TiB (P4/mmm) / DFT-PBEsol / density 4.710 g/cm³ / mean distance to the nearest neighbour 2.406 Å / lattice constant a 2.545 Å / lattice constant c 3.195 Å / mean distance from the B site to its 6 nearest neighbours 2.406 Å; vs expt.: TiB (Pnma): density 4.565 g/cm³ (X-ray density)